According to DFT-r2SCAN, TiPt₉Cu₂ [P4/mmm] has an average volume per atom of 14.7 Å3/atom.